Computed values

ZrN (Fm-3m, no. 225), under uniaxial strain perpendicular to (100), in-plane lattice parameters fixed by r²SCAN (remark: past the first instability in r2SCAN) -> lowest normal-mode frequency of a small supercell at tensile strain ε = 12% (centre-of-mass translations omitted, negative for an unstable mode) -2.67 THz
reaction MoCp(CO)2(NO)* → MoCp(CO)2* + NO* on Mo(321) precovered with 1.8 (Cp) per nm², lateral cell area: 1.67 nm² by optB88-vdW//rev-vdW-DF2 (remark: the same calculation in rev-vdW-DF2 missed its lab check on clean surfaces' barriers; the saddle has no imaginary mode on a rigid slab; the clean surface's value is doubtful) -> coverage-induced shift of the transition-state energy from its clean-surface value, both relative to the gas phase 1.01 eV
pristine Au(111), ordered monolayer of the carboxylic acid C11H5F17O2 (R-COOH → RCOO* + ½ H2, R = 1H,1H,2H,2H-perfluorodecyl) by rev-vdW-DF2 (remark: this kind of calculation missed its lab check; without the herringbone reconstruction) -> surface coverage that minimizes the energy per molecule (out of 2.29, 2.75 and 3.43) 3.43 molecules/nm²
amorphous mixed oxide of indium, gallium and zinc in the atomic proportions 3:2:1, O atom (bonded to 2 In and 2 Ga; 3.63 Å from the defect) at interstitial H (charge -1; as a hydroxyl; nearest metals Ga at 2.4 Å, Ga at 2.5 Å, Zn at 2.5 Å, In at 2.7 Å and In at 2.7 Å) by HSE06 on r2SCAN geometries (remark: such values missed their lab check; a learned potential made the glass; it may ionize in a larger cell; metals trap two of the electrons, and in HSE06 such forms are almost never as stable as charge +1) -> ¹⁷O C_Q -2.48 MHz
Si(100)-(2×1) surface with all dimers doubly occupied by Cl (one per dimer atom), one impact of a neutral 50 eV Ar atom, incident at 30° from the normal, on a line that passes 1.19 Å from Cl 1.9 Å above the top and 1.03 Å from Si 1.2 Å below the top, slab at 0 K, at the moment of the greatest force on the projectile by RPBE on r2SCAN geometries (remark: not checked against measurements; one trajectory, not a mean) -> P.E. w.r.t. the resting slab and a non-interacting projectile 12.49 eV
gas-phase I/N(CH3)2 exchange between TaI5 and Al(N(CH3)2)3 yielding Ta(N(CH3)2)I4 and Al(N(CH3)2)2I by transition-state theory with Eckart tunneling on PW6B95-D3(BJ)//ωB97X-D3(BJ) (remark: not checked against measurements; in ωB97M-V at 300 °C it's limited by collisions, so only an upper bound; one step's saddle wasn't found in DFT; overstated, as the saddle lies below the reactants) -> common logarithm of the high-pressure limiting rate coefficient in cm³ molecule⁻¹ s⁻¹ at 100 °C -9.7, common logarithm of the high-pressure limiting rate coefficient in cm³ molecule⁻¹ s⁻¹ at 200 °C -9.7, common logarithm of the high-pressure limiting rate coefficient in cm³ molecule⁻¹ s⁻¹ at 300 °C -9.7, common logarithm of the high-pressure limiting rate coefficient in cm³ molecule⁻¹ s⁻¹ at 400 °C -10.1
Si0.75Ge0.25(001)/SiO2 heterostructure with the Si0.75Ge0.25 epitaxially strained to Si, interstitial H (charge +1; 4.8 Å into the amorphous SiO2 from the interface; nearest its centre are H at 0.0 Å, O at 1.0 Å and O at 1.4 Å) in a stack by PBEsol on HSE06 geometries (remark: atoms' shifts narrowly missed their lab check; one small model of the interface; the alloy is an ordered stand-in) -> defect-induced initial-state Si 2p CLS of a single atom at 2.5 Å from the centre of the defect 1.11 eV, defect-induced initial-state O 1s CLS of a single atom at 2.7 Å from the centre of the defect 1.09 eV, defect-induced initial-state O 1s CLS of a single atom at 2.8 Å from the centre of the defect 0.96 eV, defect-induced initial-state O 1s CLS of a single atom at 3.0 Å from the centre of the defect 0.81 eV, defect-induced initial-state Si 2p CLS of a single atom at 3.1 Å from the centre of the defect 0.84 eV, defect-induced initial-state O 1s CLS of a single atom at 3.2 Å from the centre of the defect 1.02 eV
amorphous Ga-Zn oxide (Ga:Zn = 1:5), O atom (bonded to 1 Ga and 3 Zn; 3.00 Å from the defect) at an O vacancy holding one H (charge -1; as H on metal; the missing O was bonded to 2 Ga and 1 Zn; nearest metals Ga at 1.4 Å, Ga at 1.6 Å, Zn at 1.7 Å, Zn at 3.2 Å and Zn at 3.3 Å) by LAK on r2SCAN geometries (remark: such values missed their lab check; a learned potential made the glass; it may ionize in a larger cell; metals trap two of the electrons, and in HSE06 such forms are almost never as stable as charge +1) -> ¹⁷O C_Q -1.84 MHz
monoclinic HfO2 (P21/c, no. 14), scandium on the hafnium site adjacent to scandium on the hafnium site, charge -1, spin 1/2, about C1 symmetry, nucleus: Sc with 7 O at 2.06 to 2.33 Å, part of the defect, 2.17 Å from the atom with the most spin by HSE (remark: transition-metal guests' couplings missed their lab check; this charge is never the stable one) -> smallest-magnitude principal value of the ⁴⁵Sc hyperfine tensor -12.8 MHz, scandium-45 principal hyperfine parameter of second-largest magnitude -13.1 MHz, largest-magnitude principal value of the ⁴⁵Sc hyperfine tensor -13.7 MHz, core-polarization contribution to the ⁴⁵Sc isotropic hyperfine coupling constant 1.35 MHz
reconstructed clean C54-TiSi2(001) after adsorption of 5.1 I per nm², removal of one surface atom as TiI(g), A = 1.57 nm² per surface cell by rev-vdW-DF2//r2SCAN+rVV10 (remark: not checked against measurements; a rebuilt layer, which a real surface needn't reach; an upper bound) -> removal energy at the easiest site found, with any ligands taken from the surface 6.49 eV
interfacial F in the Cu(111)/Al2O3(0001) coincidence interface (alpha polymorph of Al2O3, Al-terminated), site of lowest segregation energy, one solute atom per 0.72 nm², near-coincidence match of 13:4 surface cells, in-plane rotation 13.9°, misfit accommodated by straining Al2O3 -4.2% and -4.2% by r²SCAN (remark: an idealized interface, with no sites tried inside the Al2O3) -> solute-to-nearest-Al distance for the F solute 1.71 Å, solute-to-nearest-Cu distance for the F solute 2.02 Å, net Bader charge of the F solute -0.88 e, volume of the Voronoi polyhedron around the F solute 12.0 Å3
Ga2O3 (amorphous), one Ar atom, bottleneck of one cell, d(center–nearest atom) = 2.05 Å in the unperturbed host, guest–host d_min = 2.48 Å for Ar···Ga by rev-vdW-DF2 on r2SCAN+rVV10 geometries (remark: not checked against measurements; a learned potential made the glass; bonds of the glass change; one of the path's saddles is unconfirmed, so the barrier may be too low; a lower path may be missing) -> permeation activation energy E_P (maximum along the most favorable pathway through the glass, measured from the free gas) 4.11 eV, energy barrier for diffusion along the easiest path through the glass (highest point minus lowest-energy site) 3.17 eV